Simulation summary

formula, space group, system, functional, remark, interstitial I–vacancy binding energy without zero-point correction (positive = attractive) [eV], E_bind(I_i–vacancy) incl. ZPE (attraction positive) [eV]
W, Pm3̄n, "I trapped at a vacancy, lowest-energy W site, I coordinated by 14 W", r²SCAN, "not checked against measurements; the small cell strains the interstitial, raising its energy", 10.70, 10.72